Simulation summary

r²SCAN+rVV10 gives C8H14ClNO (P2_1) an E_form of -0.31 eV atom⁻¹.
r2SCAN gives MnFeSi4 (P4/mmm) an E_form of -0.20 eV atom⁻¹.
r²SCAN+rVV10 gives Cl5In (P2/m) an E_form of -0.97 eV atom⁻¹.
r2SCAN predicts that AlO6TiV (P4_2nm) has an E_form of -2.94 eV atom⁻¹.